compound  case  theory  remark  infrared band strength per cell for out-of-plane polarisation [km/mol]
Q³ α-cristobalite SiO2(101) surface (4.9 SiOH nm⁻²)  band of the Si-O stretch of OH bonded to Si (mixed with the motion of the slab's own bonds; 5 modes per cell) at the reacting site after the step O-SiMe3* + Si2Cl6 → O-Si(SiCl3)Cl2* + SiMe3Cl (earlier: SiMe3(NMe2) binds at O-H and loses NMe2 as HNMe2; SiCl3 = trichlorosilyl), in-plane cell area of 1.6 nm²  PBEsol  not checked against measurements; the product may have lower forms  110